Simulation summary

formula & system & functional & remark & energy of the transition state relative to the neutral site alone and NH3 in the gas [eV] & energy of the final state relative to the neutral site alone and NH3 in the gas [eV] \\
\hline
oxygen monovacancy in the near-interface region of nitrogen-incorporated SiO2 on the 4H-SiC polar faces & 0.4 Å into the amorphous SiO2 from interface 1, the Si face, (0001), of 4H-SiC against nitrided SiO2, total charge 0, reaction: Si-Si + NH3 → Si-NH2 + H-Si & r²SCAN+rVV10 & one path at one site in one model; an end point may not be fully relaxed; may include a change elsewhere in the stack; not checked against measurements & 0.42 & -0.92 \\